According to r²SCAN, PdAg4 (C2/m) has a ΔEf of -0.02 eV/atom. According to HSE, barium yttrium magnesium oxide (BaY2MgO5) (Pnma, #62) has a magnetic moment of 0.00 Bohr magnetons per atom. According to r2SCAN+rVV10, the Os-Al compound Os2Al3 (I4/mmm, #139) has a B0 of 223 GPa. At the r²SCAN level, kesterite Cu2ZnSnS4 shows a lattice thermal conductivity along the most conductive direction at 300 K (BTE, r2SCAN) of 9.51 W/m·K. At the r²SCAN level, copper manganese telluride (Cu3Mn3Te8) (R-3m, #166) shows a ΔEf of -0.27 eV/atom. According to r²SCAN, the (11-23) face of manganese fluoride (Mn7F16) (R-3, #148) has an ionization potential of 5.83 eV. At the r²SCAN level, LaMnPN (P4/nmm, #129) shows a shear modulus μ of 26 GPa and a modulus of elasticity of 66 GPa. At the r²SCAN level, cubic Gd2O3 (temperature: 300) shows a τ_4ph⁻¹/τ_tot⁻¹ for heat-carrying modes (r2SCAN-BTE, T = 300 K) of 2.5 % and a mean free path above which phonons carry half of the heat at 300 K (Boltzmann transport, r²SCAN) of 117.2 nm. According to r2SCAN+rVV10, the Na-Cd compound Na3Cd11 (Immm, #71) has a B0 of 41 GPa. At the r²SCAN level, copper indium aluminum sulfide (CuInAl4S8) (R3m, #160) shows a mass density of 3.48 g/cm3, an energy above the lowest-energy combination of other phases of 29 meV/atom and a cohesion energy of 4.22 eV/atom. According to HSE, WTe3O12 (P-1, #2) has an a-axis lattice thermal conductivity at 300 K (BTE, HSE06) of 28.83 W/m·K, a lattice contribution to the thermal conductivity along b at 300 K (Boltzmann transport, HSE06 hybrid functional) of 33.49 W/m·K, a HSE06 lattice thermal conductivity κ_lat in the c direction at 300 K from the phonon Boltzmann equation of 27.98 W/m·K, a cutoff MFP giving half of the total lattice thermal conductivity at 300 K by the BTE with the HSE06 hybrid functional of 57.7 nm, a directionally averaged lattice thermal conductivity κL of the isotopically pure crystal at 300 K from the HSE06 phonon BTE of 30.53 W/m·K and a fractional four-phonon scattering rate Γ4/Γ_tot of heat-carrying phonons at 300 K from the HSE06 Boltzmann transport equation (BTE) of 2.9 %. At the r²SCAN level, BaCu2Ge (Pmmn) shows a mass density of 6.42 g/cm3, an energy above the lowest-energy combination of other phases of 60 meV/atom, a cohesion energy of 3.73 eV/atom and a DOS(EF) of 0.25 per eV per atom. At the rev-vdW-DF2 level, the Na-Ba-Cu compound Na3Ba2Cu2 (R-3m, #166) shows a volume of 38.1 Å³/atom. According to r2SCAN, from the optical spectrum, the Pr-Ir-Be compound PrIr3Be2 (P6/mmm, #191) has an intraband plasma frequency of 5.33 eV. At the r²SCAN level, the Ba4Cu3Mn2O4S4(001) surface (Ibam, #72) shows a specific surface energy of 0.72 J m⁻². According to DFT (HSE06), CuCr2O4 (I41/amd) (start: HSE06) has an Eg (HSE06 starting point for G₀W₀) of 2.12 eV. At the r2SCAN+rVV10 level, the (102) surface of BeSiP2 (I-42d) shows a specific surface energy of 1.42 J m⁻². According to r2SCAN+rVV10, cadmium aluminum bismuth telluride (CdAlBiTe) (R3m, #160) has a mass density of 5.98 g/cm3, an energy above the lowest-energy combination of other phases of 12 meV/atom and a cohesion energy of 2.78 eV/atom. According to r2SCAN+rVV10, double perovskite Cs2NaScCl6 (Fm-3m, #225) has a calculated E_gap of 4.40 eV. According to GGA-PBEsol, barium scandium arsenide (Ba2ScAs2) (Ibam, #72) has a mass density of 4.98 g/cm3, an energy above the lowest-energy combination of other phases of 39 meV/atom and a DOS(EF) of 0.75 per eV per atom. At the r²SCAN level, copper aluminum sulfide (Cu3AlS4) (I-42m, #121) shows a volume of 17.9 Å³/atom. According to HSE, Sb8Te9 (R-3m, #166) has a calculated direct gap Eg^dir of 0.07 eV. According to r²SCAN, barium nickel germanide (BaNiGe) (Pnma, #62) has a r2SCAN square-wire resistivity ρ (w = 8 nm, T = 300 K, any SOC correction included) of 100.4 uOhm cm, an electron Drude lifetime τD at T = 300 K from r2SCAN, with spin–orbit correction if any of 11.1 fs, a Ziman resistivity ρe-ph at T = 77 K (r²SCAN plus SOC correction, if any) of 24.96 uOhm cm, a plasma frequency (r2SCAN, with any SOC correction) of 1.86 eV, a r2SCAN phonon-limited temperature coefficient of resistivity α at 300 K with any correction for spin-orbit coupling of 0.350 % per K and a resistivity along the most resistive direction divided by that along the least resistive (r²SCAN, any spin-orbit correction included) of 2.85. At the r2SCAN+rVV10, for the best-conducting or the mean polarisation level, Pr3SbTe2 (Immm, #71) shows a lowest plasmon energy ħω_p (highest-conductivity or averaged polarization) of 1.56 eV.